DFT results

r2SCAN run on carbon at the coincidence-lattice interface between Ru(0001) and the Si-terminated (111) face of cubic 3C-SiC, area per solute 0.76 nm², supercell with 4:3 surface cells, rotation angle 30°, in-plane strains in SiC of 1.4% and 1.4% (remark: not checked against measurements; an idealized interface, with no sites tried inside the SiC) finished: free surface segregation energy, bulk Ru interstitial site → Ru fracture surface (negative when surface-bound) = -1.72 eV